Simulation summary

1. cubic nickel diphosphide (space group Pa-3): r2SCAN meta-GGA E_f -0.43 eV per atom [measured: NiP2 (C2/c): formation enthalpy -40 kcal/mol (298 K)]
2. triclinic copper indium aluminum selenide (Cu4In3AlSe8) (space group P1): r2SCAN+rVV10 compression modulus 67 GPa
3. tetragonal calcium bismuth bromide (Ca2BiBr) (space group I4_1/amd): r2SCAN+rVV10 net magnetic moment μ 0.00 μ_B/atom
4. M-yttrium niobate, interstitial Ar atom (Ar_i): the study of a defect (r2SCAN, against HSE06's band edges) ΔH_f of the defect at E_F = E_VBM + E_g/2 in its most favorable growth limit 6.19 eV, formation energy of the interstitial with the Fermi level at midgap, referenced to the pure element 6.19 eV